DFT results

r2SCAN+rVV10 gives RbBrO3 (R3m) a V/N of 17.2 Å³ per atom. r2SCAN+U gives RbFe2OCl5 (P-1) a V/N of 26.9 Å³ per atom.